Task: estimate the r2SCAN+rVV10, against HSE06's band edges result for Ni_{In} in ordered In₀.₂Ga₀.₈Sb [R3m].
Answer: defect's acceptor level, above the valence-band top 0.10 eV and defect's deepest level, from the nearer band edge 0.10 eV

Task: estimate the r2SCAN+rVV10, against HSE06's band edges result for Ag_{Sn} in K₂SnSe₂ [P2₁/c].
Answer: defect's acceptor level, above the valence-band top 0.77 eV and defect's deepest level, from the nearer band edge 0.77 eV

Q: What does r2SCAN, against HSE06's band edges give for Mg_{Ga} in ordered Ga₀.₅Al₁.₅O₃ [P-1]?
A: The defect's acceptor level, above the valence-band top is 1.71 eV and the defect's deepest level, from the nearer band edge is 1.71 eV.

Task: estimate the r2SCAN+rVV10, against HSE06's band edges result for Ag on Hg's site in HgZn3Se4 [Pmn21].
Answer: defect's acceptor level, above the valence-band top 0.15 eV and defect's deepest level, from the nearer band edge 0.15 eV

Task: estimate the r2SCAN+rVV10, against HSE06's band edges result for Hᵢ in ordered CdTe₀.₂Se₀.₈ [P3m1].
Answer: defect's acceptor level, above the valence-band top 0.84 eV and formation energy of interstitial H⁺ at the valence-band top 1.27 eV

Task: estimate the r2SCAN, against HSE06's band edges result for Zn on Si's site in monoclinic Cu2SiS3 [Cc].
Answer: defect's acceptor level, above the valence-band top 0.17 eV and defect's deepest level, from the nearer band edge 0.58 eV

Q: What does r2SCAN+rVV10, against HSE06's band edges give for a vanadium substitutional on silicon in Ag₂SiSe₃ [Cmc2₁]?
A: The defect's acceptor level, above the valence-band top is 1.00 eV and the defect's deepest level, from the nearer band edge is 0.49 eV.

Q: What does r2SCAN, against HSE06's band edges give for Sb_{Se} in Zn₃BeSe₄ [P-43m]?
A: The defect's acceptor level, above the valence-band top is 1.30 eV and the defect's deepest level, from the nearer band edge is 1.30 eV.